Task: estimate the ωB97M-V/SMD//B3LYP-D4 result for the NH3-promoted aqueous hydrolysis of the Si-Si bond of Si(SiH3)3-SiH3 (Si cluster model) (3 additional explicit water molecules, 1 M etchant, associative mechanism) (remark: this method missed its lab check).
Answer: gas-phase electronic part of the Gibbs energy barrier at 25 °C 98.1 kJ/mol, continuum solvation part of the Gibbs energy barrier at 25 °C -47.7 kJ/mol, zero-point part of the Gibbs energy barrier at 25 °C 6.2 kJ/mol, thermal enthalpy part of the Gibbs energy barrier at 25 °C -0.6 kJ/mol and entropic (-TΔS) part of the Gibbs energy barrier at 25 °C 54.4 kJ/mol

Task: estimate the optB88-vdW//rev-vdW-DF2 result for CO2 on CO-precovered Rh(211) (9.4 CO/nm²) (cell cross-section 1.07 nm^2) (remark: the same calculation in rev-vdW-DF2 missed its lab check on clean surfaces; it binds differently on the clean surface).
Answer: change in adsorption energy from the clean surface (positive if weaker) 0.38 eV

Q: What does HSE06 on r2SCAN geometries give for an extra nickel atom in CH2-bridged organosilicate glass (SiCOH) with a CH2 bridge fraction of 0.25 (E_F = E_CBM − E_g/2) (remark: not checked against measurements; the glass is a bond-switching model)?
A: The most stable charge state is 1 e.

Q: What does CCSD(T)//ωB97X-D3(BJ) give for the gas-phase dissociative electron attachment e⁻ + TiCl3(O2CH) → TiCl2(O2CH) + Cl⁻ (remark: not checked against measurements; some of this molecule's thresholds have a large triples correction)?
A: The thermochemical threshold energy at 0 K is -0.17 eV.

Task: estimate the LC-ωPBE-D3(BJ)/SMD//B3LYP-D4 result for the Si–O bond-breaking reaction of H3PO4 with the aluminum silicate cluster SiF3-OAl(OH)2(H2O) in water (3 additional explicit water molecules, 1 M etchant, associative mechanism) (remark: this method missed its lab check; includes the metal's uptake of water; the metal may hold too few waters; forms with a further bridge, which can be much lower, were left out).
Answer: Gibbs energy of the reactant complex relative to the separated reactants (25 °C) -23.3 kJ/mol, Gibbs energy of the first transition state relative to the separated reactants (Si-O forms and H transfer, 25 °C) 3.1 kJ/mol, Gibbs energy of the first intermediate relative to the separated reactants (adduct, 25 °C) -34.0 kJ/mol, Gibbs energy of the second transition state relative to the separated reactants (2 H transfers, 25 °C) 2.6 kJ/mol, Gibbs energy of the second intermediate relative to the separated reactants (adduct, 25 °C) -12.5 kJ/mol and Gibbs energy of the third transition state relative to the separated reactants (Si-O forms, 25 °C) -6.5 kJ/mol

Task: estimate the RPBE//r2SCAN+rVV10 result for the reaction O-H* + SiH2Cl2 → O-SiH2Cl* + HCl (first ligand exchange) on hydroxylated anatase TiO2(001), with 4.7 terminal OH per nm² (1.28 nm² cell) (remark: not checked against measurements; other bonds change too).
Answer: reaction energy (from the separated reactants to the separated products) 0.47 eV

Task: estimate the HSE06 ΔSCF result for an Al atom (bonded to 2 O at 1.70 to 1.85 Å and 2 As at 2.43 to 2.52 Å; 2.1 Å from the defect's centre; 0.9 Å into the amorphous Al2O3 from the interface) at an O vacancy (charge 0; 1.0 Å into the amorphous Al2O3 from the interface) in a stack of Al2O3/In0.5Ga0.5As(001) stack (As-terminated substrate) (remark: atoms' shifts narrowly missed their lab check; one small model of the interface; the alloy is an ordered stand-in; includes a wider rearrangement of the stack; the frozen core made Al's shifts 12% off in test molecules).
Answer: core-level Al 2p binding-energy shift (relative to the same atom without the defect) -0.95 eV

Q: What does GGA-PBEsol give for rock-salt MgO with 2 Sc for Mg and 2 Li for Mg in 16 formula units (lowest arrangement found, stress-free, space group C2/m, pseudocubic axes a ≤ b ≤ c, single domain at 0 K and fixed strain) (remark: the same calculation in r2SCAN+rVV10 missed its lab check; r2SCAN+rVV10 misses the rise in permittivity seen in real (Be,Mg)O films)?
A: The mean static permittivity is 12.6, the static permittivity along a is 12.1, the static permittivity along b is 12.9 and the static permittivity along c is 12.9.

Task: estimate the HISS result for the N_C defect near the polar-face SiO2/4H-SiC interface (3.9 Å deep in 4H-SiC, interface 1, Si-face (0001) 4H-SiC/SiO2) (remark: one site in one model; a metastable level in HSE06; the same calculation in HSE06 missed its lab check).
Answer: transition level above valence band of 4H-SiC (0/-1) 3.49 eV

Task: estimate the r2SCAN+rVV10 result for a surface O atom (bonded to Si, and to P of the adsorbate; 0.4 Å below the adsorbate-free surface's top heavy atom) beside the adsorbed product of the step O-H* + P(NMe2)3 → O-P(NMe2)2* + HNMe2 on hydroxylated α-cristobalite SiO2(101) (single silanols, 4.9 OH/nm²) (surface coverage 0.61 nm⁻²) (remark: the product may have lower forms).
Answer: bond length O-Si 1.63 Å and bond length O-P (to the adsorbate) 1.63 Å

Q: What does HSE06 ΔSCF on r2SCAN+rVV10 geometries give for a Zn atom (in HOZn; bonded to O, and to 2 O of the surface) of the adsorbed product of the step O-ZnEt* + OH → O-Zn(OH)* + Et (earlier: ZnEt2 binds at O-H and loses Et as C2H6) on hydroxylated (0001) slab of wurtzite ZnO (bridging OH: 5.6 nm⁻²) (surface coverage 0.92 nm⁻²) (remark: its lab check passed, but had no case like this; the slab has an unscreened polarization field; the slab's own field lowers the top's lines by roughly 0.2 eV against the substrate's; its calibration, in a metal, may not carry over; the product may have lower forms)?
A: The core-level Zn 2p3/2 binding energy (from the vacuum level of the adsorbate-free surface, calibrated to one measured line) is 1025.16 eV.

Task: estimate the one-shot HSE06 on r2SCAN+rVV10 orbitals and geometries result for an M-phase (P21/c) Hf0.5Zr0.5O2 (-111) film with 5 layers of metal ions and vacuum on both sides (alternating planes of hafnium and zirconium, uptake of 5 H2O per 44 Å² cell on each face) (remark: not checked against measurements; some molecules are loosely bound and turn easily; sensitive to the arrangement of H).
Answer: change in ionisation energy from the bare film (from the bulk band edge, mean of both faces) -1.46 eV